At the DFT (PBEsol) level, Ti6TaMoGe4 in C2/m shows a formation enthalpy of -0.6 eV per atom.
According to HSE06 hybrid DFT, Ba2CaS6Ta in C2/m has a formation enthalpy of -1.7 eV per atom.
At the HSE06 hybrid DFT level, LaMn2Sb2 in P-3m1 shows a formation enthalpy of -0.7 eV per atom.
At the DFT (PBEsol) level, LaSi4Ti2 in I4/mmm shows a formation enthalpy of -0.6 eV per atom.